- Al₂O₃(0001) (R3̄c)/PbI₂(0001) (P6₃mc) [4H polytype] interface: r2SCAN+rVV10 with HSE06 band edges valence band discontinuity ΔE_v (positive if higher in Al₂O₃) 0.755 eV, conduction band discontinuity ΔE_c (positive if higher in Al₂O₃) 6.75 eV
- BeSiN₂(010) (Pna2₁)/HfO₂(110) (Fm3̄m) interface: r2SCAN+rVV10 with HSE06 band edges valence band discontinuity ΔE_v (positive if higher in BeSiN₂) 1.18 eV, conduction band discontinuity ΔE_c (positive if higher in BeSiN₂) 2.25 eV
- Nd₂O₂S(0001) (P3̄m1)/GaAs(111)A (F4̄3m) interface, lattice match 2: r2SCAN+rVV10 with HSE06 band edges (remark: 4f levels left out) valence band discontinuity ΔE_v (positive if higher in Nd₂O₂S) -2.21 eV, conduction band discontinuity ΔE_c (positive if higher in Nd₂O₂S) 0.377 eV
- K₃Bi(101̄0) (P6₃/mmc)/ZnO(101̄0) (P6₃mc) interface: r2SCAN+rVV10 with HSE06 band edges valence band discontinuity ΔE_v (positive if higher in K₃Bi) 2.56 eV, conduction band discontinuity ΔE_c (positive if higher in K₃Bi) 0.209 eV
- LaCuO₂(011̄2) (R3̄m)/NaMgAs(001) (P4/nmm) interface: r2SCAN+rVV10 with HSE06 band edges valence band discontinuity ΔE_v (positive if higher in LaCuO₂) -1.88 eV, conduction band discontinuity ΔE_c (positive if higher in LaCuO₂) 0.182 eV
- BaZrO₃(100) (Pm3̄m)/LaP(100) (Fm3̄m) interface, lattice match 2: r2SCAN+rVV10 with HSE06 band edges valence band discontinuity ΔE_v (positive if higher in BaZrO₃) -3.13 eV, conduction band discontinuity ΔE_c (positive if higher in BaZrO₃) 1.47 eV
- Y₂Si₂O₇(110) (C2/m)/ZnTe(110) (F4̄3m) interface: r2SCAN+rVV10 with HSE06 band edges valence band discontinuity ΔE_v (positive if higher in Y₂Si₂O₇) -2.93 eV, conduction band discontinuity ΔE_c (positive if higher in Y₂Si₂O₇) 1.66 eV
- LaSeF(0001) (P6₃/mmc)/Rb₂PbCl₆(111) (Fm3̄m) interface: r2SCAN+rVV10 with HSE06 band edges valence band discontinuity ΔE_v (positive if higher in LaSeF) 1.08 eV, conduction band discontinuity ΔE_c (positive if higher in LaSeF) 1.25 eV
- SnSe(010) (Cmcm)/Na₂Te(111) (Fm3̄m) interface: r2SCAN+rVV10 with HSE06 band edges valence band discontinuity ΔE_v (positive if higher in SnSe) 0.634 eV, conduction band discontinuity ΔE_c (positive if higher in SnSe) -1.60 eV
- GdAlO₃(001) (Pnma)/K₂Se(110) (Fm3̄m) interface, lattice match 2: r2SCAN+rVV10 with HSE06 band edges (remark: 4f levels left out) valence band discontinuity ΔE_v (positive if higher in GdAlO₃) -1.05 eV, conduction band discontinuity ΔE_c (positive if higher in GdAlO₃) 2.83 eV
- InAs(110) (F4̄3m)/HfSiO₄(100) (I4₁/amd) interface: r2SCAN+rVV10 with HSE06 band edges valence band discontinuity ΔE_v (positive if higher in InAs) 3.94 eV, conduction band discontinuity ΔE_c (positive if higher in InAs) -3.06 eV
- MgSiAs₂(100) (I4̄2d)/CuInSe₂(103) (I4̄2d) interface: r2SCAN+rVV10 with HSE06 band edges valence band discontinuity ΔE_v (positive if higher in MgSiAs₂) 0.216 eV, conduction band discontinuity ΔE_c (positive if higher in MgSiAs₂) 1.23 eV